Calculated properties

ωB97X-D3(BJ) gives gaseous CH2FCHF2 (name: 1,1,2-trifluoroethane) a minimum Hirshfeld charge on a single F atom of -0.11 e, a highest q_Hirshfeld among the F atoms of -0.10 e, a stockholder (Hirshfeld) charge on the CH2 group of 0.13 e and a stockholder (Hirshfeld) charge on the CH group of 0.17 e.
ωB97X-D3(BJ) gives gaseous C2F5COF⁻ (doublet, anion of: pentafluoropropionyl fluoride) a minimum Hirshfeld charge on a single F atom of -0.21 e, a highest q_Hirshfeld among the F atoms of -0.08 e, a minimum Hirshfeld charge on a single C atom of -0.09 e, a highest q_Hirshfeld among the C atoms of 0.17 e, a Hirshfeld charge q(O) of -0.41 e and a lowest Hirshfeld spin population among the fluorine atoms of 0.00.